Calculated properties

Crystal & Symmetry & Theory & Strong-absorption onset (α = 10 μm⁻¹) [eV] & Reflectance (589 nm) [%] & Refractive index at 589 nm & Optical extinction coefficient at a wavelength of 589 nm & Refractive index at 193 nm & Optical extinction coefficient at a wavelength of 193 nm \\
\hline
PbGeP2 & I-42d & LAK & 1.481 & 48.19 & 4.774 & 1.876 & 1.000 & 2.215 \\